Simulation summary

Calculations on a (010) slab of Al19Co6 in C2/m (spin-unpolarized) with r2SCAN yield a WF of 4.37 eV.
Calculations on the (110) surface of Sn3Sb2Se3 in Pm-3m with r²SCAN+rVV10 yield a surface energy per unit area of 0.37 J/m^2.
With r²SCAN+DMFT at 600 K with a fixed double counting, we obtain for Pd13Se2 in P-1 a spectral weight on magnetic ions normalised to the total at the poorer edge of the DMFT energy gap, assigned 0 if there is no gap or a broad band sets it of 0.00 %.
With r2SCAN, we obtain for MgSrSi2F12 in P-3 an atomic volume of 12.1 A^3/atom.
With r²SCAN+U+rVV10, we obtain for TiPb3O4 in Pmc21 an atomic volume of 16.6 A^3/atom.
Calculations on Si2CO6 in P42/mnm with r²SCAN+rVV10 yield a density of 2.19 g/cm³, a signed distance to the hull of all other phases (positive above) of 202 meV per atom and a cohesive energy per atom of 6.12 eV atom⁻¹.
With r²SCAN+rVV10, we obtain for Sb2SiS6 in P-4 an exfoliation energy normalised by in-plane area of 14.6 meV Å⁻².
Calculations on GeTeS4 in P-1 with r²SCAN+rVV10 yield a magnetic moment of 0.00 μB per atom.
Calculations on GaZrAg2 in Fm-3m with r2SCAN yield an atomic volume of 17.9 A^3/atom.
With HSE06+D3, we obtain for ordered Mg3Sb1.5As0.5 in P3m1 an enthalpy of formation of -0.53 eV atom⁻¹.
Calculations on a (0001) slab of Fe3Lu in R-3m with r2SCAN yield a surface energy per unit area of 1.93 J/m^2.
Calculations on TaY2LiS6 in P21/c (spin-unpolarized) with r²SCAN+rVV10 yield an atomic volume of 19.9 A^3/atom.
Calculations on CoCd2O4 in Fddd with r2SCAN yield a bulk modulus B_0 of 114 GPa.
Calculations on MoSnSe5 in P3m1 with r²SCAN+rVV10 yield an atomic volume of 23.5 A^3/atom.
Calculations on SnCo3Si in P4/nmm with r2SCAN yield an atomic volume of 13.8 A^3/atom.
Calculations on P2ON2F2 in Fdd2 with r2SCAN yield a density of 2.40 g/cm³, a signed distance to the hull of all other phases (positive above) of 24 meV per atom and a cohesive energy per atom of 4.62 eV atom⁻¹.